vdW-DF3-opt2 gives LaCdO2I (Cmc21) a net moment of 0.0 μB/atom.
PBEsol predicts that Sc2ON (I41/amd) has a net moment of 0.0 μB/atom.
r2SCAN predicts that W2LiNaN2F8 (C2) has a net moment of 0.0 μB/atom.
r²SCAN+rVV10 predicts that Sr2LiNaH6 (Fm-3m) has a net moment of 0.0 μB/atom.
r2SCAN predicts that SnAu2 (Cmcm) has a net moment of 0.0 μB/atom.
r2SCAN predicts that TaTiLaO6 (P312) has a net moment of 0.0 μB/atom.
HSE06 predicts that ZrCuKSe3 (Cmcm) has a net moment of 0.0 μB/atom.
r2SCAN predicts that CrLuC2 (Pnma) has a net moment of 0.2 μB/atom.
r2SCAN predicts that HgNa2F4 (Fd-3m) has a net moment of 0.0 μB/atom.
PBE gives Ba2PdZn (Amm2) a net moment of 0.0 μB/atom.
r2SCAN gives Al3Li9B16 (R-3m) a net moment of 0.0 μB/atom.
r²SCAN+rVV10 gives lead sulphide (I41/amd) a net moment of 0.0 μB/atom.
r2SCAN predicts that Sr2Pd6B (Fm-3m) has a net moment of 0.0 μB/atom.
HSE06 gives Zn2SrSb2 (P-3m1) a net moment of 0.0 μB/atom.
r2SCAN predicts that Ru2MgP2 (I4/mmm) has a net moment of 0.0 μB/atom.
r²SCAN+rVV10 predicts that CeCs2I6 (Fm-3m) has a net moment of 0.0 μB/atom.
r2SCAN gives LiAuGa (F-43m) a net moment of 0.0 μB/atom.
r²SCAN+rVV10 predicts that Li2BaSrN2 (P-3m1) has a net moment of 0.0 μB/atom.
r2SCAN predicts that MoTaSc2C4 (R-3m) has a net moment of 0.0 μB/atom.
HSE06 predicts that ScCd2AsO6 (R-3) has a net moment of 0.0 μB/atom.
r2SCAN predicts that FeTlS2 (C2/m) has a net moment of 0.0 μB/atom.
r2SCAN gives platinum diboride (R-3m) a net moment of 0.0 μB/atom.
r²SCAN+rVV10 predicts that KSbF6 (R-3) has a net moment of 0.0 μB/atom.
PBEsol gives LaY (R-3m) a net moment of 0.0 μB/atom.
r²SCAN+rVV10 predicts that HgBa2O3 (R-3m) has a net moment of 0.0 μB/atom.
r2SCAN predicts that ZrHSe (R-3m) has a net moment of 0.0 μB/atom.
r2SCAN predicts that SnTiSb (Fmmm) has a net moment of 0.0 μB/atom.
r2SCAN gives Hg3BO3 (R-3c) a net moment of 0.0 μB/atom.
r2SCAN predicts that TcW (Pm-3m) has a net moment of 0.0 μB/atom.
r2SCAN predicts that Li2PtH2 (I4/mmm) has a net moment of 0.0 μB/atom.
r2SCAN gives RhAlLa2O6 (R-3) a net moment of 0.0 μB/atom.
r2SCAN gives MoLi6N4 (P42/nmc) a net moment of 0.0 μB/atom.